DFT results

Within r2SCAN, AgIn6Sn (P-1) is found to have an energy above the hull (EAH) of 70 meV atom⁻¹.
Y2OCl2 (C2/m) was studied in r2SCAN+rVV10, where its energy above the hull (EAH) equals 35 meV atom⁻¹, its E_coh equals 5.65 eV/atom and its density equals 3.78 g/cm³.
Within r2SCAN, SmCu₄Ag (F-43m) is found to have an energy above the hull (EAH) of 0.0 meV atom⁻¹.
Within r2SCAN, MgIn₅Sn₂ (Pbam) is found to have an energy above the hull (EAH) of 88 meV atom⁻¹.